Simulation summary

Al$_{2}$NP (#115), (100) face, t$_{film}$ = 16.0 Å by GGA-PBEsol -> theoretical E$_{g}$ 0.6 eV
ordered Mg$_{0.5}$Zn$_{0.5}$O (#8), (010) face, t$_{film}$ = 6.6 Å by GGA-PBE -> E$_{vac}$ − E$_{CBM}$ 3.6 eV